Formula  Space group  Case  Functional  E_vac − E_F [eV]
Lu4Pd3  I4/mmm  (105) surface  DFT (r2SCAN)  3.5
V3Ni10Si(001) surface  C2/m  -  DFT (r2SCAN)  4.9
Ir3Ga(11-20) surface  P63/mmc  -  DFT (r2SCAN)  4.9
FeNb2O3(221) surface  P4/mmm  -  DFT (PBEsol)  4.4
W2Co3Si Laves phase(10-12) surface  -  spin-unpolarized  DFT (PBEsol)  4.7
PtZn3(10-13) surface  P63/mmc  -  DFT (r2SCAN)  4.5
Th4Si3Bi  R-3m  (01-15) surface  r²SCAN+rVV10  3.9
Pt5Bi2Sb4  P-3m1  (0001) surface  r²SCAN+D4  4.0